First-principles data

When Nb at the Σ5 (210)[001] symmetric tilt grain boundary in fcc Cu (substituting for Cu 1.1 Å from the boundary plane, one solute atom per 0.86 nm²) is calculated with r²SCAN (remark: this method missed its lab check), the segregation energy from a substitutional site in bulk Cu (negative if bound) is -0.02 eV.